Simulation summary

Q: What does LDA (VWN) give for Nb4N5 (space group I4/m)?
A: The D(E) averaged from about 0.4 eV below to about 0.4 eV above E_F is 0.244 states/eV per atom.